Calculated properties

r2SCAN meta-GGA run on tetragonal Pt₂Si (platinum silicide) (#139), substitutional Zn on the Pt site, substituted fraction x = 1/16 finished: lattice parameter a = 3.933 Å, unit-cell parameter c = 6.005 Å, avg. dopant–NN distance (10 neighbors) = 2.696 Å, volume change per atom = 0.241 %
DFT (PBEsol) run on monoclinic In₂GaP₂As(010) slab (#8), 10.2 Å thin film finished: ionization potential (IP) = 5.08 eV
DFT (PBEsol) run on cubic Ti-Co-Cu-Sn compound TiCoCuSn (#216), substitutional Bi on the Sn site, substituted fraction x = 1/8 finished: total spin moment m_s of the cell = 0.972 μB, maximum local spin moment = 0.199 μB
HSE06 hybrid DFT run on anti-ThCr2Si2-type La₂BiO₂, substitutional C on the O site, substituted fraction x = 1/10 finished: substitution energy E_sub = 8.61 eV